r2SCAN+D4 predicts that V2O5 (space group P321) has a shear modulus of 14 GPa and a Young's modulus of 24 GPa.

r2SCAN gives Ti4GaGe3Sb3Te (space group P4/nmm) a magnetic moment of 0.0 μB/atom.

the study of doping limits (r2SCAN, against HSE06's band edges) predicts that AgMg₄V₃O₁₂ (space group #122) has a n-type doping limit below the conduction-band bottom of 2.01 eV.

r2SCAN+rVV10 predicts that MgO (space group Fm-3m) has a density-of-states mass of the electrons of 0.37 mₑ, a density-of-states mass of the holes of 4.96 mₑ, an electron mass in the lightest direction of 0.38 mₑ, an electron mass in the heaviest direction of 0.38 mₑ, a distance from the electrons' edge to the other spin's of 0.00 eV and a holes' least distance to the next band, among the states near their edge of 0.00 eV.

r2SCAN+rVV10 predicts that the (201) face of KSiF₅ (space group #8) has a surface energy of 0.2 J/m2.

r2SCAN predicts that K2PtTe2 (space group Immm) has a magnetic moment of 0.0 μB/atom.

r2SCAN predicts that iron monoaluminide (FeAl) (space group #123) has a root-mean-square Fermi velocity of 4.65 10⁵ m/s, a plasma frequency along a of 4.58 eV, a plasma frequency along b of 4.58 eV and a plasma frequency along c of 5.01 eV.

r2SCAN predicts that the (131) face of La₆AgSb₅ (space group #63) has a surface energy of 0.6 J/m2.

r2SCAN+rVV10 predicts that Mg₅N₂Te₂ (space group #55) has a bulk modulus of 73 GPa.

r2SCAN+rVV10 predicts that the (011) surface of Sb(BF4)F4 (space group Cmcm) has a surface energy of 0.1 J/m2.

r2SCAN predicts that Y₂ScInN₄ (space group #13) has a density of 6.13 g/cm³, an energy above competing phases of 83 meV/atom and a cohesive energy of 5.69 eV/atom.

r2SCAN predicts that NaInGeO4 (space group Pnma) has a hole self-trapping energy of 0.68 eV and a depth of the self-trapped hole's level of 1.81 eV.

r2SCAN gives KPt₂Hg₄ (space group #123) a density of 11.89 g/cm³, an energy above competing phases of 198 meV/atom, a cohesive energy of 2.06 eV/atom and a states at Fermi level of 0.29 per eV per atom.

r2SCAN predicts that Sr₁₈Ni₉O₃₅ (space group #71) has a formation energy of -2.2 eV/atom.

r2SCAN gives Ni₂In₂Ga (space group #164) a bulk modulus of 119 GPa.

HSE06 predicts that Rb₂PbBr₄ (space group #55) has a calculated band gap of 3.7 eV.